Simulation summary

Hf2 Ni1 Pt1 Si4 (Pm), +0.75% equibiaxial strain in (001) by r2SCAN => volume per atom 14.8 Å3/atom